* AlSc in No. 221, vacancy-mediated silver diffusion, substituting for Sc, as a complex with a vacant Sc site: r2SCAN meta-GGA (remark: not checked against measurements; the whole cell distorts, so it may depend on the cell's size; an upper bound; activation energies built on it missed their lab check) migration energy for three-dimensional diffusion 1.63 eV, E_saddle,max (solute hops) − E_min (solute–vacancy pair) 1.58 eV